First-principles data

TlGaS2 (space group I222) was studied in LDA, where its mean atomic volume equals 21.8 Å3/atom.
Ba4As2S (space group Fd-3m) was studied in r2SCAN+D3(BJ), where its calculated band gap equals 1.15 eV.
Within PBE0, Ba2Li2HfS5 (space group C2/m) is found to have a calculated band gap of 2.61 eV.
CsRbCaCl4 (space group I4mm) was studied in PBEsol, where its hole effective mass mh* harmonically averaged over directions equals 2.737 m₀, its VRH shear modulus G equals 7.97 GPa, its Hill Young's modulus EH equals 21.15 GPa, its second-order elastic constant C11 equals 46.31 GPa and its second-order elastic constant C12 equals 5.68 GPa.
Within PBEsol, the (101) surface of CaWO4 (space group I41/a) (4.7 Å film) is found to have a γ_surf of 0.50 J m⁻².
Within EAM (force field), a CoAg2Cu3(11-20) slab (space group P-3m1) (8.0 Å thick film) is found to have a γ_surf of 1.35 J m⁻².
Within PBEsol, a MgYCuP2(11-20) slab (space group P3m1) (16.0 Å thick film) is found to have an electron affinity (EA) of 3.38 eV.
AgCuAlInTe4 (space group I-4) was studied in PET-OMat-S (machine-learned potential), where its ΔEf equals -0.32 eV/atom.
Within optB88-vdW, Ba2CaB2S6 (space group C2/m) is found to have a calculated width of the largest electronic gap close to EF of 2.179 eV and a calculated energy gap between occupied and unoccupied states of 2.179 eV.
Within HSE06, KNa2Au3As2 (space group R-3m) is found to have a ΔEf of -0.49 eV/atom.
A v_In[0] center (site 1 of 7) in In7P2As4Sb (space group R3m) (42 atoms per supercell, pure elements as reference) was studied in PBEsol (remark: doubtful: it relaxed to a cell whose proportions differ from the given one's by over 8%), where its formation energy E_f equals 3.80 eV.
An Y_La center in pyrochlore lanthanum stannate (1 of 8 replaced) was studied in r2SCAN+SOC, where its substitutional energy equals -0.18 eV.
Within rev-vdW-DF2, a P_S center (site 2 of 3) in SnPtS3Te (space group P3m1) (1 of 12 replaced) is found to have a substitutional energy of 0.58 eV.
Within HSE06, Ni substituting for Mn in CsMnF4 (space group P4/n) (1 in 4) is found to have a calculated width of the largest electronic gap close to EF of 2.898 eV, a calculated energy gap between occupied and unoccupied states of 2.898 eV, a total spin magnetic moment of the cell of 13 Bohr magnetons and a maximum site-projected spin moment of 3.439 Bohr magnetons.
Within HSE06+D3, SeO2 (selenium(IV) oxide) (space group Pmc21) is found to have a calculated band gap of 5.18 eV.
Within HSE06, Cd3ZnSe2Te2 (space group Pmm2) is found to have a length of lattice vector a of 4.396 Å, a lattice parameter b of 4.423 Å and a c lattice constant of 12.54 Å.
A neutral Si interstitial in La6SiP2S3 (space group C2/m) (36-atom cell) was studied in r2SCAN, where its DOS within ~0.4 eV of EF equals 0.367 states/eV per atom.
BaY4In5 (space group P4/mmm) was studied in PET-MAD-S 1.6 (machine-learned potential), where its second-order elastic constant C11 equals 41.48 GPa, its second-order elastic constant C12 equals 50.44 GPa, its second-order elastic constant C13 equals 43.91 GPa, its second-order elastic constant C33 equals 64.56 GPa and its second-order elastic constant C44 equals 35.65 GPa.
Within BEEF-vdW, Fe3Co2Ni7 (space group C2) is found to have a DOS within ~0.4 eV of EF of 0.795 states/eV per atom, a spin polarization around the Fermi energy of -57.19 % and a maximum site-projected spin moment of 2.776 Bohr magnetons.
Within r2SCAN, P substituting for S in AgSbS (space group Pnma) (1 in 8) is found to have a length of lattice vector a of 12.36 Å, a lattice parameter b of 4.271 Å, a c lattice constant of 6.142 Å, an average distance from the impurity site to the 4 nearest atoms of 2.436 Å and a volume change per atom of -0.538 %.
Within r2SCAN, BaRu2O6 (space group P-31m) is found to have a DOS within ~0.2 eV of EF of 0.590 states/eV per atom.
A Cd_Ta center in Ta2Si (ditantalum silicide) (space group I4/mcm) (1 of 16 replaced) was studied in r2SCAN+rVV10, where its DOS within ~0.4 eV of EF equals 0.515 states/eV per atom.
Within r2SCAN+SOC, a HfTiSi(001) slab (space group P4/nmm) (14.5 Å thick film) is found to have a γ_surf of 2.02 J m⁻².
Within GW (G0W0@r2SCAN), an Al_Ga center in Sr2ScGaO5 (space group Cm) (1 of 4 replaced) is found to have a calculated width of the largest electronic gap close to EF of 4.684 eV and a calculated energy gap between occupied and unoccupied states of 4.684 eV.
a CdHg4S5(010) slab (space group Cm) (6.2 Å thick film) was studied in HSE06, where its γ_surf equals 0.28 J m⁻².
a BaIrIn2(11-20) slab (space group R3m) (7.0 Å thick film) was studied in r2SCAN, where its DOS within ~0.2 eV of EF equals 0.402 states/eV per atom.
a Bi3TeSe3(010) slab (space group P21/m) (6.1 Å thick film) was studied in r2SCAN, where its average nearest-neighbor distance ⟨dNN⟩ equals 2.711 Å, its slab thickness d between the centres of the outermost atoms equals 4.404 Å and its separation of the closest pair of atoms equals 2.555 Å.
a ZrMoN(100) slab (space group P4/nmm) (8.0 Å thick film) was studied in r2SCAN, where its calculated band gap equals 0.00 eV.
Within HSE06, BaCu2HfSe4 (space group I222) is found to have a length of lattice vector a of 6.480 Å, a lattice parameter b of 7.896 Å, a c lattice constant of 8.603 Å, a ρ of 5.726 g cm⁻³, an average nearest-neighbor distance ⟨dNN⟩ of 2.486 Å and a separation of the closest pair of atoms of 2.320 Å.
Within PBEsol, a MnBSi(010) slab (space group P21/m) (5.7 Å thick film) is found to have a calculated band gap of 0.00 eV.
Within HSE06, a Cd_In center (site 2 of 3) in In5Se6 (space group C2/m) (1 of 15 replaced) is found to have a substitutional energy of -0.15 eV.
a Pd13Sn2(001) slab (space group P-1) (15.4 Å thick film) was studied in PBEsol, where its γ_surf equals 1.85 J m⁻².